## amorphous InGaZnO4 (cooled at 270 K/ps), O atom (bonded to 1 In, 1 Ga and 1 Zn at 1.80 to 2.18 Å), defect-free, quenched sample 2
LAK on r2SCAN geometries results
remark: such values missed their lab check; a learned potential made the glass
¹⁷O quadrupole coupling constant (C_Q): 4.34 MHz